Calculated properties

compound; system; theory; remark; log10 of the net turnover frequency in s⁻¹ at 150 °C, neglecting competing reactions; log10 of the net turnover frequency in s⁻¹ at 250 °C, neglecting competing reactions; log10 of the net turnover frequency in s⁻¹ at 350 °C, neglecting competing reactions
amorphous SiO2 with 4.1 OH per nm²; "reaction O-H* + HfCp2Me2 → O-Hf(C5H5)2Me* + CH4 (HfCp2Me2 = bis(cyclopentadienyl)dimethylhafnium) at a full inhibitor layer of (dimethylamino)trimethylsilane (bound by SiMe3(NMe2) + H* → SiC3H9* + C2H7N; 2.8 per nm²), 1.45 nm² cell, gas at 10 Pa"; transition-state theory on rev-vdW-DF2//r2SCAN+rVV10; "not checked against measurements; an upper limit; from a constrained structure, not a true saddle; one patch of a glass that a learned potential made; the final products' energy is unknown; the slab has a lower form; the true top may be higher; with estimated vibrations"; -28.9; -23.8; -20.2